| crystal | symmetry | method | birefringence Δn | n |
|---|---|---|---|---|
| K₃NbTe₃Se | Pnma, no. 62 | r2SCAN, of the electrons alone, at long wavelengths | 0.207 | 2.266 |
| rubidium nickel phosphide Rb₂NiP₂ | Cmcm, no. 63 | r2SCAN, of the electrons alone, at long wavelengths | 0.788 | 2.619 |